Calculated properties

According to r²SCAN+rVV10, a single Ru adatom on W(110) with Pb in a quarter of its top layer (remark: the added element's arrangement is assumed) has a shortest adatom–W bond length at the saddle point of the hop with the lowest activation energy of 2.19 Å, a zTS − z_top(clean) for the lowest-barrier hop of 1.14 Å, a Bader charge at the transition state of the lowest-barrier hop of -0.37 e and an adatom spin moment magnitude (Hirshfeld) at the lowest-barrier hopping saddle point of 0.00 μB.

At the HSE06-D3(BJ)//r²SCAN+rVV10 level, methoxo(methyl)bis(methylcyclopentadienyl)hafnium adsorbed on a full inhibitor layer of acetic acid (bound by AcOH + OH* → C2H3O2* + H2O; 3.4 per nm²) on amorphous SiO2 with 4.1 OH per nm² (1.45 nm² cell) (remark: not checked against measurements; one patch of a glass that a learned potential made; the slab has a lower form) shows an adsorption energy for molecular (undissociated) adsorption, negative if favourable of -0.91 eV.

According to rev-vdW-DF2//r²SCAN+rVV10, the reaction O(surface) + F2(g) → 2 F(surface) + 1/2 O2(g) on initially bare a-InGaZnO4 after replacement of 6.0 O/nm² with F (2 F per O replaced) (cell area 1.16 nm²) (remark: not checked against measurements; one patch of a glass that a learned potential made) has an integral reaction energy at this coverage, averaged from zero coverage of -4.53 eV.

According to GGA-PBEsol, an Mo self-adatom at a close-packed step on Mo(110), Al impurities filling alternate edge positions (remark: the same calculation in r2SCAN+rVV10 missed its lab check on barriers; the adatom is metastable, as it's lower once it enters or rearranges the surface; the added element's arrangement is assumed) has an energy barrier for adatom hops across the upper terrace of 0.612 eV, a step-edge diffusion barrier (hopping along the step's foot) of 0.750 eV, a step-descent barrier by hopping, from the upper step edge of 2.271 eV, an excess energy of the hop-down transition state over the terrace-hop transition state of 2.031 eV, an activation energy for step descent via the exchange mechanism, starting at the upper edge of 0.614 eV and an excess energy of the exchange-descent transition state over the terrace-diffusion transition state of 0.374 eV.